DFT (PBEsol) predicts that Rh2Ni3Al10 (P4/mmm) (+1.5% biaxial strain in the (001) plane) has an out-of-plane strain ε⊥ for the (001) orientation of -0.728 %.
DFT (PBE) gives GaPSe₄ (I-4) (-2.4% equibiaxial strain in (001)) an out-of-plane strain ε⊥ for the (001) orientation of 2.373 %.
DFT (PBEsol) predicts that HfTa₂Nb₂N₅ (I4mm) (-1.6% equibiaxial strain in (001)) has an out-of-plane strain ε⊥ for the (001) orientation of 0.728 %.
DFT (PBE) gives Sr₂HfZrO₆ (P4/mcc) (+0.75% equibiaxial strain in (001)) an out-of-plane strain ε⊥ for the (001) orientation of -0.374 %.
DFT (PBEsol) gives anatase (TiO₂) (-1.5% equibiaxial strain in (001)) an out-of-plane strain ε⊥ for the (001) orientation of 2.465 %.
DFT (PBE) gives Co₂HfSi₂ (I4/mmm) (-1.5% equibiaxial strain in (001)) an out-of-plane strain ε⊥ for the (001) orientation of 1.127 %.
DFT (PBE) gives tetragonal BaTiO₃ (P4mm) (+2% equibiaxial strain in (001)) an out-of-plane strain ε⊥ for the (001) orientation of -2.991 %.
DFT (PBEsol) predicts that PtS (P42/mmc) (+1.5% biaxial strain in the (001) plane) has an out-of-plane strain ε⊥ for the (001) orientation of -1.251 %.
DFT (PBEsol) predicts that TiVO₄ (P-42₁m) (+0.5% equibiaxial strain in (001)) has an out-of-plane strain ε⊥ for the (001) orientation of -0.350 %.
DFT (PBEsol) predicts that ordered Si₀.₅Ge₂.₅N₄ (I-4) (-0.75% equibiaxial strain in (001)) has an out-of-plane strain ε⊥ for the (001) orientation of 0.890 %.
DFT (PBEsol) gives Co₃Pt₂Ni₃ (P-4m2) (+1% equibiaxial strain in (001)) an out-of-plane strain ε⊥ for the (001) orientation of -1.134 %.
DFT (PBEsol) gives BaSrTi2O6 (P4mm) (-1.5% biaxial strain in the (001) plane) an out-of-plane strain ε⊥ for the (001) orientation of 1.905 %.
DFT (PBEsol) gives Sr₃ZrHf₂O₉ (P4/mmm) (+3% equibiaxial strain in (001)) an out-of-plane strain ε⊥ for the (001) orientation of -1.141 %.
DFT-LDA gives Ga₃AsSb₂ (I-4m2) (+1.5% equibiaxial strain in (001)) an out-of-plane strain ε⊥ for the (001) orientation of -1.487 %.
DFT (PBEsol) gives Bi2O2Se (I4/mmm) (+1.6% biaxial strain in the (001) plane) an out-of-plane strain ε⊥ for the (001) orientation of -1.192 %.
r2SCAN meta-GGA predicts that ordered GeS₀.₅Te₀.₅ (Cm) (-2% equibiaxial strain in (001)) has an out-of-plane strain ε⊥ for the (001) orientation of 1.797 %.
DFT (PBEsol) gives BaPbHf₂O₆ (P4/mmm) (-0.8% equibiaxial strain in (001)) an out-of-plane strain ε⊥ for the (001) orientation of 0.416 %.
DFT (PBEsol) gives KNi₂Se₂ (I4/mmm) (-1% equibiaxial strain in (001)) an out-of-plane strain ε⊥ for the (001) orientation of 1.452 %.
DFT (PBEsol) gives BaMn2As2 (I4/mmm) (+1% biaxial strain in the (001) plane) an out-of-plane strain ε⊥ for the (001) orientation of -0.951 %.
DFT (PBEsol) predicts that ErNbO₄ (I-4m2) (+3% equibiaxial strain in (001)) has an out-of-plane strain ε⊥ for the (001) orientation of -3.411 %.
DFT (PBE) gives tetragonal SrTiO3 (I4/mcm) (-2% biaxial strain in the (001) plane) an out-of-plane strain ε⊥ for the (001) orientation of 1.531 %.
DFT (PBEsol) predicts that GeSi₂O₆ (C222) (+3% equibiaxial strain in (001)) has an out-of-plane strain ε⊥ for the (001) orientation of -3.870 %.
DFT (PBE) predicts that PtAl₂ (I4/mmm) (-3% equibiaxial strain in (001)) has an out-of-plane strain ε⊥ for the (001) orientation of 1.783 %.
r2SCAN meta-GGA gives SrZn₂Ge₂ (I4/mmm) (-2% equibiaxial strain in (001)) an out-of-plane strain ε⊥ for the (001) orientation of 1.633 %.
DFT (PBE) predicts that alpha-cristobalite GeO₂ (+2% equibiaxial strain in (001)) has an out-of-plane strain ε⊥ for the (001) orientation of -1.034 %.
DFT (PBE) predicts that Cu₂TlTe₂ (I4/mmm) (-0.5% equibiaxial strain in (001)) has an out-of-plane strain ε⊥ for the (001) orientation of 0.469 %.
DFT (PBEsol) predicts that HfZr4O10 (I4/m) (-1.5% biaxial strain in the (001) plane) has an out-of-plane strain ε⊥ for the (001) orientation of 0.611 %.
DFT (PBEsol) gives ordered Hf₀.₅Zr₀.₅O₂ (P-4m2) (+2% equibiaxial strain in (001)) an out-of-plane strain ε⊥ for the (001) orientation of -0.756 %.
DFT (PBEsol) predicts that TiTa₃Co₈ (P-4m2) (-2% equibiaxial strain in (001)) has an out-of-plane strain ε⊥ for the (001) orientation of 1.879 %.
DFT (PBEsol) gives BaCaTi₂O₆ (P4/mmm) (+1.5% equibiaxial strain in (001)) an out-of-plane strain ε⊥ for the (001) orientation of -0.884 %.
DFT (PBE) predicts that Hf₃CrC₂N₂ (P4mm) (-1% equibiaxial strain in (001)) has an out-of-plane strain ε⊥ for the (001) orientation of 0.391 %.
DFT-LDA predicts that KMgSb (P4/nmm) (-3% biaxial strain in the (001) plane) has an out-of-plane strain ε⊥ for the (001) orientation of 2.333 %.